First-principles data

| compound | system | theory | remark | quadrupole coupling C_Q of ¹⁷O [MHz] |
|---|---|---|---|---|
| InGaZnO4 with an amorphous structure | O atom (bonded to 1 Ga and 2 Zn; to 1 Ga and 3 Zn without the defect; 2.48 Å from the defect) at an O vacancy (charge +2; the missing O was bonded to 1 In, 2 Ga and 1 Zn; nearest metals In at 2.3 Å, Zn at 2.3 Å, Ga at 2.4 Å, Ga at 2.7 Å and Ga at 2.9 Å) | HSE06 on r2SCAN geometries | such values missed their lab check; a learned potential made the glass; includes a lasting rearrangement of the glass; the sign means little, as η is near 1 | -3.44 |